Relaxed structures from a DFT study of Au on Si's site in SiGe (F-43m)

They can include metastable forms and reference structures, such as a clean host or a free molecule. Learned potentials proposed many of the starting structures, and made any amorphous part.

A periodic cell (AuGe128Si127, charge +1), relaxed in HSE06:
256
Lattice="-11.1025 11.1025 11.1025 11.1025 -11.1025 11.1025 11.1025 11.1025 -11.1025" pbc="T T T"
Si 6.948 9.708 -6.949
Si 12.49 9.711 -6.935
Ge 8.34 11.098 -5.568
Ge 8.33 5.548 -5.544
Ge 13.885 5.574 -5.5
Ge 11.103 8.32 -5.549
Si 4.164 4.164 -4.165
Si 6.937 6.941 -4.164
Si 9.713 9.714 -4.165
Si 6.956 12.497 -4.194
Si 9.699 4.178 -4.121
Si 15.269 4.166 -4.134
Si 12.483 6.956 -4.132
Ge 5.548 5.556 -2.775
Ge 8.321 8.33 -2.775
Ge 5.574 11.095 -2.827
Ge 8.32 13.877 -2.777
Ge 5.547 16.65 -2.782
Ge 8.314 2.779 -2.75
Ge 13.881 2.778 -2.749
Ge 11.098 5.564 -2.75
Si 4.191 12.513 -1.47
Si 4.153 1.39 -1.38
Si 9.707 1.388 -1.371
Si 15.273 1.387 -1.371
Si 6.924 4.172 -1.374
Si 12.489 4.171 -1.371
Si 4.151 6.948 -1.394
Si 9.705 6.953 -1.374
Si 6.929 9.727 -1.393
Si 9.71 12.49 -1.391
Si 6.924 15.26 -1.388
Si 4.157 18.027 -1.388
Ge 2.761 11.117 -0.189
Ge 8.316 -0.005 0.008
Ge 13.885 -0.007 0.008
Ge 19.44 -0.003 0.006
Ge 0.006 2.779 0.001
Ge 5.539 2.779 0.006
Ge 11.095 2.782 0.008
Ge 16.663 2.78 0.008
Ge 2.77 5.558 -0.002
Ge 8.304 5.573 0.004
Ge 13.883 5.561 0.008
Ge 0.015 8.347 -0.001
Ge 11.099 8.338 0.006
Ge 5.508 8.369 -0.009
Ge 8.319 11.107 -0.002
Ge 5.53 13.863 -0.001
Ge 2.76 16.633 -0.001
Ge 0.004 19.422 -0.002
Si 1.387 1.388 1.388
Si 6.928 1.388 1.388
Si 12.49 1.388 1.388
Si 18.051 1.388 1.388
Si -1.379 4.17 1.387
Si 4.154 4.17 1.389
Si 9.7 4.178 1.389
Si 15.28 4.178 1.387
Si 1.387 6.948 1.388
Si 12.49 6.949 1.388
Si 6.907 6.97 1.39
Si 9.708 9.724 1.389
Si -1.314 9.789 1.394
Si 4.088 9.789 1.383
Au 1.387 12.49 1.388
Si 6.929 12.49 1.388
Si -1.314 15.191 1.382
Si 4.088 15.191 1.394
Si 1.387 18.032 1.388
Si -1.379 20.81 1.389
Ge 0.006 -0.004 2.775
Ge 5.539 -0.003 2.77
Ge 11.095 -0.007 2.768
Ge 16.663 -0.005 2.768
Ge -2.765 2.779 2.77
Ge 2.768 2.779 2.775
Ge 8.316 2.78 2.768
Ge 13.885 2.782 2.768
Ge 0.004 5.558 2.778
Ge 5.538 5.564 2.773
Ge 11.097 5.561 2.768
Ge 2.76 8.347 2.777
Ge 8.314 8.34 2.773
Ge -2.734 8.369 2.785
Ge 5.53 11.117 2.777
Ge -2.756 13.863 2.777
Ge 8.319 13.873 2.778
Ge 0.015 16.633 2.777
Ge 5.508 16.611 2.785
Ge -2.763 19.417 2.773
Ge 2.77 19.422 2.778
Ge 0.014 11.117 2.965
Ge 2.761 13.863 2.965
Si 12.489 -1.396 4.147
Si 9.707 1.387 4.147
Si 15.273 1.388 4.147
Si 12.49 4.171 4.147
Si 6.924 -1.397 4.15
Si -1.378 1.39 4.156
Si 4.153 1.385 4.156
Si -4.15 4.172 4.15
Si 1.387 4.167 4.168
Si 6.929 4.17 4.154
Si -1.376 6.948 4.17
Si 9.708 6.949 4.154
Si 4.157 6.954 4.164
Si -4.154 9.727 4.17
Si 1.41 9.686 4.246
Si 6.924 9.721 4.164
Si -1.417 12.513 4.246
Si 4.192 12.467 4.246
Si 9.71 12.491 4.167
Si -4.149 15.26 4.164
Si 1.364 15.294 4.246
Si 6.929 15.254 4.17
Si -1.382 18.027 4.164
Si 4.151 18.032 4.17
Ge 11.098 -2.788 5.526
Ge 16.661 -2.783 5.535
Ge 8.314 -0.004 5.526
Ge 13.881 -0.003 5.525
Ge 5.537 2.78 5.534
Ge 11.099 2.778 5.525
Ge 16.666 2.779 5.526
Ge 8.319 5.559 5.535
Ge 13.882 5.564 5.526
Ge 11.098 8.34 5.534
Ge 5.548 -2.781 5.551
Ge 2.775 -0.001 5.553
Ge 0 2.777 5.553
Ge -2.773 5.556 5.551
Ge 2.774 5.557 5.554
Ge -5.547 8.33 5.551
Ge -0.008 8.303 5.603
Ge 5.547 8.33 5.558
Ge -2.799 11.095 5.603
Ge 2.788 11.09 5.617
Ge 8.32 11.104 5.554
Ge -5.545 13.877 5.553
Ge -0.013 13.891 5.617
Ge 5.574 13.885 5.603
Si 9.713 -6.938 6.941
Si 6.937 -4.166 6.94
Si 12.483 -4.181 6.908
Si 4.164 -1.389 6.941
Si 9.699 -1.403 6.897
Si 15.268 -1.391 6.91
Si 1.387 1.388 6.939
Si 6.921 1.381 6.908
Si 12.49 1.388 6.902
Si -1.389 4.164 6.941
Si 4.164 4.164 6.937
Si 9.711 4.166 6.91
Si 15.281 4.179 6.897
Si -4.162 6.941 6.94
Si 6.94 6.937 6.939
Si 12.497 6.956 6.908
Si -6.938 9.714 6.941
Si 9.713 9.713 6.937
Si 1.394 6.921 6.97
Si -1.391 9.711 6.969
Si 4.178 9.699 6.982
Si -4.181 12.497 6.97
Si 1.387 12.49 6.977
Si 6.956 12.483 6.97
Ge 8.34 -8.323 8.344
Ge 13.877 -8.326 8.325
Ge 5.558 -5.544 8.344
Ge 11.103 -5.545 8.325
Ge 2.779 -2.762 8.344
Ge 8.33 -2.772 8.32
Ge 13.885 -2.799 8.276
Ge -0.002 0 8.325
Ge 5.557 0.001 8.325
Ge 11.089 -0.013 8.261
Ge 2.776 2.775 8.325
Ge 8.303 2.783 8.276
Ge 13.89 2.788 8.261
Ge -0.005 5.537 8.344
Ge 5.556 5.548 8.327
Ge 11.095 5.574 8.276
Ge -2.784 8.319 8.344
Ge 8.329 8.322 8.327
Ge 13.876 8.32 8.325
Ge -5.565 11.098 8.344
Ge 2.779 8.314 8.353
Ge -0.004 11.099 8.354
Ge 5.563 11.098 8.353
Si 12.467 -1.416 9.632
Si 9.686 1.365 9.632
Si 12.513 4.192 9.632
Si 9.724 -9.717 9.723
Si 6.948 -6.933 9.725
Si 12.49 -6.935 9.711
Si 4.169 -4.154 9.725
Si 9.72 -4.149 9.715
Si 1.385 -1.378 9.723
Si 6.953 -1.382 9.715
Si 4.167 1.388 9.711
Si 1.389 4.153 9.723
Si 6.948 4.151 9.709
Si -1.395 6.929 9.725
Si 4.172 6.925 9.728
Si 9.726 6.929 9.709
Si -4.174 9.708 9.725
Si 1.388 9.707 9.731
Si 6.953 9.706 9.728
Si 12.489 9.711 9.711
Ge 11.117 2.761 10.913
Ge 8.34 -5.539 11.106
Ge 5.563 -2.763 11.106
Ge 2.779 0.007 11.104
Ge 8.347 0.015 11.102
Ge -0.004 2.769 11.104
Ge 5.558 2.771 11.1
Ge -2.789 5.538 11.106
Ge 2.778 5.54 11.109
Ge 8.369 5.508 11.094
Ge -5.565 8.314 11.106
Ge -0.005 8.317 11.11
Ge 5.573 8.305 11.107
Ge -8.334 11.099 11.104
Si 6.97 -4.132 12.489
Si 4.17 -1.379 12.489
Si 1.387 1.388 12.491
Si 6.948 1.388 12.491
Si -1.395 4.154 12.489
Si 4.17 4.154 12.492
Si -4.195 6.908 12.489
Si 1.387 6.929 12.491
Si 6.97 6.908 12.492
Si -6.949 9.708 12.489
Si -1.403 9.7 12.49
Si 4.177 9.7 12.491
Ge 5.573 -5.529 13.874
Ge 2.778 -2.764 13.872
Ge -0.004 0.007 13.877
Ge 5.558 0.005 13.881
Ge 2.779 2.769 13.877
Ge -0.004 5.54 13.872
Ge 5.563 5.538 13.875
Ge -2.798 8.305 13.874
Ge 2.78 8.317 13.871
Si 4.172 -4.149 15.253
Si 1.389 -1.378 15.258
Si 4.167 1.387 15.27
Si 1.385 4.153 15.258
Si -1.397 6.925 15.253
Si 4.169 6.929 15.256
Ge 2.779 5.537 16.637
Ge 2.776 0 16.656
Ge -0.002 2.775 16.656
Ge -2.781 5.548 16.654
Si 1.387 1.388 18.042
Ge 0 -0.001 19.428

A periodic cell (AuGe128Si127, net moment 1 μB), relaxed in r2SCAN:
256
Lattice="-11.0935 11.0935 11.0935 11.0935 -11.0935 11.0935 11.0935 11.0935 -11.0935" pbc="T T T"
Ge 11.098 11.086 -8.323
Si 6.944 9.697 -6.94
Si 12.479 9.695 -6.936
Ge 11.095 8.301 -5.554
Ge 8.335 11.088 -5.562
Ge 13.871 5.543 -5.528
Si 4.156 4.165 -4.156
Si 6.934 6.933 -4.161
Si 9.711 9.698 -4.169
Si 6.954 12.485 -4.184
Si 9.703 4.162 -4.144
Si 15.264 4.161 -4.142
Si 12.48 6.933 -4.149
Ge 2.771 2.777 -2.769
Ge 8.312 2.776 -2.762
Ge 13.871 2.775 -2.761
Ge 11.092 5.549 -2.764
Ge 5.542 5.556 -2.77
Ge 8.321 8.32 -2.775
Ge 5.574 11.092 -2.808
Ge 11.094 11.09 -2.78
Ge 5.544 16.633 -2.774
Ge 2.771 19.395 -2.765
Si 4.149 1.387 -1.377
Si 9.698 1.385 -1.379
Si 15.26 1.387 -1.378
Si 1.388 4.169 -1.383
Si 6.925 4.167 -1.38
Si 12.479 4.16 -1.38
Si 9.705 6.938 -1.382
Si 4.153 6.952 -1.384
Si 6.935 9.715 -1.391
Si 4.197 12.501 -1.438
Si 4.144 17.992 -1.373
Si 1.386 20.788 -1.383
Ge 2.809 11.13 -0.09
Ge 8.31 -0.005 0.004
Ge 13.87 -0.001 0.003
Ge 19.423 -0.006 0.007
Ge 0.009 2.779 0.009
Ge 5.538 2.777 0.003
Ge 11.088 2.775 0.003
Ge 16.649 2.776 0.005
Ge 13.867 5.548 0.003
Ge 2.77 5.561 0.001
Ge 8.311 5.557 0.002
Ge 5.534 8.348 0.001
Ge 11.093 8.324 0.002
Ge 0.007 8.353 0.004
Ge 8.323 11.097 -0.002
Ge 5.549 13.865 0.004
Ge 2.755 16.584 0.015
Ge 0.003 19.396 0.002
Si 1.386 1.385 1.387
Si 6.924 1.386 1.386
Si 12.48 1.388 1.387
Si 18.035 1.386 1.388
Si -1.381 4.169 1.388
Si 4.153 4.169 1.386
Si 9.699 4.165 1.388
Si 15.259 4.164 1.386
Si 12.48 6.936 1.387
Si 1.386 6.955 1.387
Si 6.924 6.95 1.388
Si 9.707 9.711 1.387
Si -1.369 9.758 1.387
Si 4.137 9.763 1.388
Si 6.938 12.48 1.39
Au 1.387 12.56 1.387
Si 4.139 15.198 1.42
Si 1.387 18.001 1.387
Si -1.381 20.788 1.388
Ge 5.536 -0.006 2.767
Ge 11.09 0 2.77
Ge 16.649 -0.005 2.77
Ge -2.766 2.777 2.77
Ge 2.763 2.779 2.765
Ge 8.311 2.776 2.769
Ge 13.871 2.775 2.771
Ge 11.092 5.548 2.77
Ge 0.002 5.561 2.773
Ge 5.537 5.561 2.77
Ge -2.765 8.344 2.772
Ge 8.322 8.325 2.773
Ge 2.764 8.353 2.77
Ge 5.556 11.104 2.79
Ge 0.02 16.584 2.761
Ge 5.541 16.62 2.777
Ge -2.762 19.393 2.771
Ge 2.77 19.396 2.772
Ge -0.04 11.128 2.857
Ge 2.86 13.788 2.914
Si 4.14 1.384 4.141
Si -1.372 17.992 4.147
Si 6.924 -1.393 4.151
Si 12.48 -1.387 4.153
Si -1.377 1.387 4.151
Si 9.699 1.388 4.152
Si 15.261 1.385 4.152
Si -4.152 4.167 4.153
Si 1.385 4.169 4.157
Si 6.922 4.167 4.151
Si 12.48 4.161 4.154
Si 9.707 6.936 4.155
Si -1.381 6.952 4.158
Si 4.153 6.955 4.155
Si -4.163 9.714 4.165
Si 1.392 9.737 4.178
Si 6.94 9.708 4.165
Si -1.424 12.499 4.211
Si 1.413 15.224 4.18
Si -4.162 15.25 4.16
Si 4.158 18.013 4.163
Si 4.251 12.478 4.267
Ge 13.867 -5.546 5.545
Ge 5.544 -2.78 5.545
Ge 11.092 -2.776 5.534
Ge 16.644 -2.776 5.54
Ge 2.768 -0.005 5.541
Ge 8.307 -0.002 5.531
Ge 13.869 0.002 5.535
Ge 0.001 2.777 5.543
Ge 5.515 2.777 5.515
Ge 11.088 2.775 5.535
Ge 16.648 2.776 5.535
Ge 13.868 5.549 5.537
Ge -2.77 5.556 5.544
Ge 2.77 5.56 5.542
Ge 8.313 5.552 5.535
Ge -5.549 8.32 5.549
Ge 11.094 8.321 5.543
Ge -2.772 16.633 5.548
Ge 8.326 -5.545 5.551
Ge 0.001 8.33 5.559
Ge 5.547 8.326 5.55
Ge -2.801 11.092 5.582
Ge 2.791 11.096 5.579
Ge 8.327 11.093 5.557
Ge -5.55 13.868 5.552
Ge 0.001 13.871 5.571
Ge 5.613 13.873 5.621
Si 9.713 -6.929 6.943
Si 6.934 -4.161 6.935
Si 12.477 -4.156 6.927
Si 4.154 -1.391 6.929
Si 9.697 -1.392 6.911
Si 15.257 -1.383 6.922
Si 1.386 1.386 6.928
Si 6.888 1.383 6.885
Si 12.477 1.387 6.916
Si -1.384 4.165 6.93
Si 4.153 4.165 6.924
Si 9.695 4.161 6.916
Si 15.257 4.163 6.917
Si -4.162 6.934 6.935
Si 1.388 6.937 6.94
Si 6.932 6.933 6.932
Si 12.479 6.932 6.924
Si -6.938 9.699 6.943
Si -1.391 9.71 6.946
Si 9.712 9.702 6.938
Si 4.168 9.702 6.956
Si -4.182 12.485 6.958
Si 1.389 12.48 6.951
Si 6.978 12.477 6.983
Ge 8.253 2.779 8.247
Ge 5.552 -5.542 8.333
Ge 11.096 -5.534 8.326
Ge 2.772 -2.772 8.325
Ge 8.319 -2.768 8.317
Ge 13.865 -2.764 8.308
Ge 5.538 0 8.311
Ge 11.074 0.001 8.287
Ge -2.77 2.775 8.315
Ge 2.77 2.775 8.314
Ge 13.866 2.778 8.295
Ge -0.001 5.547 8.322
Ge 5.54 5.549 8.316
Ge 11.089 5.542 8.303
Ge -2.778 8.317 8.327
Ge 2.774 8.318 8.333
Ge 8.322 8.313 8.323
Ge -5.562 11.088 8.336
Ge -0.003 11.095 8.332
Ge 5.558 11.092 8.336
Ge 8.351 -8.316 8.353
Si 9.614 1.381 9.601
Si 9.726 -9.71 9.726
Si 6.944 -6.927 9.717
Si 4.159 -4.158 9.712
Si 9.713 -4.139 9.712
Si 1.385 -1.384 9.708
Si 6.925 -1.386 9.702
Si 12.471 -1.358 9.688
Si -1.384 1.385 9.7
Si 4.156 1.388 9.701
Si 12.456 4.13 9.688
Si -4.159 4.157 9.707
Si 1.387 4.159 9.706
Si 6.925 4.156 9.696
Si -1.388 6.932 9.71
Si 4.159 6.929 9.713
Si 9.709 6.919 9.705
Si -4.172 9.697 9.714
Si 1.386 9.706 9.714
Si 6.941 9.7 9.716
Ge 11.007 2.692 10.95
Ge 8.329 -5.533 11.097
Ge 5.543 -2.769 11.094
Ge 2.773 0.003 11.093
Ge 8.309 0.008 11.078
Ge -0.001 2.771 11.091
Ge 5.542 2.772 11.089
Ge -2.774 5.543 11.094
Ge 2.772 5.542 11.096
Ge 8.329 5.522 11.09
Ge -5.559 8.3 11.096
Ge -0.002 8.318 11.097
Ge 5.553 8.311 11.096
Ge -8.326 11.086 11.097
Si 6.94 -4.146 12.479
Si 4.158 -1.382 12.481
Si 1.386 1.388 12.48
Si 6.928 1.386 12.478
Si 9.731 4.101 12.451
Si -1.387 4.156 12.48
Si 4.159 4.156 12.481
Si -4.166 6.92 12.482
Si 1.386 6.93 12.48
Si 6.941 6.918 12.479
Si -6.941 9.694 12.48
Si -1.392 9.703 12.48
Si 4.165 9.702 12.481
Ge 5.553 -5.538 13.865
Ge 2.772 -2.77 13.865
Ge 0 0.003 13.868
Ge 5.543 0.004 13.869
Ge -2.77 2.773 13.872
Ge 2.773 2.771 13.87
Ge 8.317 2.769 13.864
Ge 0 5.542 13.865
Ge 5.547 5.542 13.867
Ge -2.779 8.313 13.865
Ge 2.774 8.318 13.864
Si 4.161 -4.155 15.249
Si -1.387 6.929 15.248
Si 1.387 -1.384 15.253
Si -1.384 1.388 15.26
Si 4.157 1.385 15.261
Si -4.153 4.157 15.265
Si 1.385 4.159 15.255
Si 4.16 6.932 15.251
Ge 2.771 -0.004 16.648
Ge 0.002 2.775 16.647
Si 1.387 1.386 18.033
Ge 0.004 -0.005 19.42

A periodic cell (AuGe128Si127, net moment 1 μB), relaxed in HSE06:
256
Lattice="-11.1025 11.1025 11.1025 11.1025 -11.1025 11.1025 11.1025 11.1025 -11.1025" pbc="T T T"
Si 6.947 9.71 -6.948
Si 12.492 9.71 -6.937
Ge 11.103 8.322 -5.551
Ge 8.342 11.1 -5.569
Ge 8.328 5.549 -5.547
Ge 13.878 5.571 -5.511
Si 6.938 6.939 -4.165
Si 9.715 9.713 -4.167
Si 6.958 12.491 -4.193
Si 9.7 4.178 -4.126
Si 15.267 4.165 -4.145
Si 12.485 6.955 -4.138
Ge 8.315 2.777 -2.754
Ge 13.88 2.778 -2.757
Ge 5.55 5.552 -2.777
Ge 11.1 5.562 -2.754
Ge 8.326 8.328 -2.777
Ge 5.576 11.097 -2.822
Ge 8.318 13.877 -2.777
Ge 5.545 16.648 -2.779
Si 4.184 12.477 -1.452
Si 4.154 1.389 -1.381
Si 9.709 1.386 -1.375
Si 15.271 1.389 -1.375
Si 6.929 4.168 -1.377
Si 12.491 4.169 -1.375
Si 4.16 6.944 -1.396
Si 9.71 6.949 -1.377
Si 6.933 9.717 -1.396
Si 9.709 12.49 -1.391
Si 6.919 15.255 -1.383
Si 4.152 18.022 -1.383
Ge 2.796 11.082 -0.123
Ge 8.318 -0.006 0.006
Ge 13.879 -0.001 0.006
Ge 19.438 -0.002 0.006
Ge 0.005 2.78 0.001
Ge 5.541 2.778 0.006
Ge 11.101 2.777 0.006
Ge 16.662 2.781 0.006
Ge 2.773 5.559 -0.004
Ge 8.323 5.555 0.004
Ge 13.883 5.56 0.006
Ge 5.546 8.332 -0.004
Ge 11.1 8.336 0.006
Ge 0.026 8.356 -0.004
Ge 8.318 11.104 -0.004
Ge 5.521 13.852 -0.004
Ge 2.749 16.624 -0.004
Si 15.268 -1.391 1.389
Si 1.387 1.388 1.386
Si 6.931 1.387 1.389
Si 12.49 1.388 1.39
Si 18.049 1.389 1.389
Si -1.381 4.171 1.387
Si 4.155 4.17 1.388
Si 9.711 4.166 1.389
Si 15.28 4.178 1.389
Si 6.934 6.944 1.385
Si 12.491 6.947 1.389
Si 1.391 6.951 1.388
Si 4.138 9.739 1.357
Si 9.708 9.723 1.388
Si -1.299 9.804 1.392
Au 1.388 12.49 1.351
Si 6.927 12.487 1.388
Si 4.074 15.177 1.392
Si 1.384 18.03 1.388
Si -1.38 20.811 1.388
Ge 0.007 -0.004 2.773
Ge 5.542 -0.004 2.772
Ge 11.095 -0.007 2.772
Ge 16.659 -0.002 2.772
Ge -2.768 2.78 2.772
Ge 2.768 2.779 2.773
Ge 8.32 2.777 2.772
Ge 13.885 2.783 2.772
Ge 0.005 5.56 2.775
Ge 5.544 5.559 2.773
Ge 11.1 5.557 2.772
Ge 2.776 8.346 2.769
Ge 8.318 8.334 2.773
Ge -2.724 8.379 2.776
Ge 5.531 11.102 2.77
Ge -2.757 13.879 2.77
Ge 8.318 13.873 2.775
Ge -0.001 16.635 2.77
Ge 5.499 16.602 2.776
Ge -2.769 19.421 2.773
Ge 2.77 19.421 2.775
Ge 0.039 11.142 2.954
Ge 2.735 13.839 2.954
Si 6.929 -1.395 4.156
Si 12.489 -1.393 4.155
Si -1.377 1.389 4.154
Si 4.152 1.386 4.154
Si 9.709 1.387 4.155
Si 15.271 1.389 4.155
Si -4.155 4.171 4.156
Si 1.385 4.168 4.165
Si 6.93 4.168 4.155
Si 12.491 4.169 4.155
Si 9.71 6.947 4.155
Si -1.376 6.951 4.166
Si 4.158 6.951 4.161
Si -4.152 9.727 4.166
Si 1.415 9.69 4.23
Si 6.927 9.719 4.161
Si -1.413 12.518 4.23
Si 4.188 12.463 4.23
Si 9.71 12.492 4.166
Si -4.152 15.261 4.161
Si 1.36 15.291 4.23
Si 6.927 15.254 4.166
Si -1.384 18.03 4.161
Si 4.151 18.03 4.166
Ge 5.548 -2.783 5.55
Ge 11.098 -2.783 5.537
Ge 16.659 -2.782 5.537
Ge 8.319 -0.004 5.537
Ge 13.88 -0.002 5.536
Ge 5.535 2.778 5.534
Ge 11.1 2.777 5.536
Ge 16.661 2.78 5.537
Ge -2.773 5.558 5.55
Ge 8.32 5.557 5.537
Ge 13.882 5.558 5.537
Ge -5.545 8.33 5.55
Ge 11.1 8.342 5.534
Ge 2.775 -0.002 5.553
Ge -0.001 2.777 5.553
Ge 2.774 5.556 5.551
Ge -0.001 8.308 5.591
Ge 5.549 8.329 5.556
Ge -2.796 11.102 5.591
Ge 2.791 11.087 5.609
Ge 8.321 11.103 5.551
Ge -5.547 13.877 5.551
Ge -0.016 13.894 5.609
Ge 5.57 13.878 5.591
Si 9.713 -6.937 6.941
Si 6.939 -4.163 6.941
Si 12.489 -4.183 6.91
Si 4.165 -1.389 6.941
Si 9.712 -1.391 6.919
Si 15.271 -1.394 6.916
Si 1.387 1.388 6.939
Si 6.919 1.386 6.91
Si 12.49 1.388 6.917
Si -1.391 4.165 6.941
Si 4.162 4.165 6.935
Si 9.708 4.169 6.916
Si 15.268 4.166 6.92
Si -4.164 6.939 6.941
Si 6.939 6.938 6.937
Si 12.491 6.958 6.91
Si -6.938 9.712 6.941
Si 9.713 9.716 6.935
Si 1.392 6.923 6.965
Si -1.39 9.713 6.957
Si 4.177 9.7 6.977
Si -4.18 12.495 6.965
Si 1.387 12.49 6.966
Si 6.954 12.486 6.965
Ge 8.339 -8.323 8.342
Ge 13.877 -8.325 8.326
Ge 5.556 -5.546 8.338
Ge 11.103 -5.543 8.325
Ge 2.779 -2.763 8.342
Ge 8.332 -2.77 8.324
Ge 13.883 -2.801 8.281
Ge -0.002 0 8.326
Ge 5.559 0.001 8.325
Ge 11.1 -0.002 8.299
Ge 2.777 2.775 8.326
Ge 8.301 2.781 8.281
Ge 13.88 2.777 8.299
Ge -0.004 5.539 8.341
Ge 5.551 5.55 8.326
Ge 11.097 5.576 8.281
Ge -2.781 8.322 8.337
Ge 2.777 8.316 8.349
Ge 8.327 8.326 8.326
Ge 13.876 8.318 8.325
Ge -5.564 11.099 8.341
Ge -0.003 11.1 8.346
Ge 5.562 11.101 8.349
Si 9.723 -9.716 9.722
Si 6.947 -6.931 9.723
Si 12.49 -6.934 9.712
Si 4.171 -4.155 9.723
Si 9.725 -4.144 9.719
Si 1.386 -1.379 9.722
Si 6.958 -1.377 9.719
Si 12.503 -1.409 9.65
Si 4.168 1.388 9.712
Si 9.694 1.401 9.65
Si 1.389 4.154 9.722
Si 6.944 4.161 9.706
Si 12.477 4.184 9.651
Si -1.396 6.93 9.723
Si 4.167 6.929 9.726
Si 9.717 6.934 9.706
Si -4.173 9.707 9.723
Si 1.386 9.709 9.727
Si 6.948 9.71 9.726
Si 12.489 9.709 9.712
Ge 11.081 2.796 10.98
Ge 8.34 -5.537 11.104
Ge 5.565 -2.762 11.104
Ge 2.779 0.005 11.103
Ge 8.356 0.026 11.098
Ge -0.005 2.77 11.103
Ge 5.559 2.774 11.099
Ge -2.791 5.538 11.104
Ge 2.777 5.542 11.109
Ge 8.332 5.546 11.099
Ge -5.565 8.312 11.104
Ge -0.006 8.318 11.109
Ge 5.554 8.323 11.107
Ge 11.104 8.319 11.099
Ge -8.333 11.098 11.103
Si 6.973 -4.129 12.49
Si 4.17 -1.381 12.49
Si 1.387 1.388 12.488
Si 6.95 1.391 12.49
Si 9.739 4.139 12.46
Si -1.396 4.156 12.49
Si 4.169 4.155 12.491
Si -4.198 6.905 12.49
Si 1.386 6.931 12.491
Si 6.943 6.934 12.488
Si -6.947 9.707 12.49
Si -1.403 9.7 12.492
Ge 5.574 -5.528 13.875
Ge 2.779 -2.767 13.875
Ge -0.004 0.007 13.875
Ge 5.559 0.005 13.878
Ge 2.779 2.768 13.875
Ge -0.005 5.543 13.874
Ge 5.559 5.544 13.875
Ge -2.8 8.303 13.875
Ge 2.777 8.321 13.874
Si 4.17 -4.154 15.259
Si 1.389 -1.377 15.257
Si 4.167 1.386 15.268
Si 1.386 4.152 15.257
Si -1.396 6.93 15.259
Si 4.167 6.931 15.257
Ge 2.777 5.536 16.636
Ge 2.777 0 16.655
Ge -0.002 2.776 16.655
Ge -2.783 5.548 16.652
Si 1.387 1.388 18.042
Si 4.164 4.162 18.038
Ge 0 -0.002 19.428
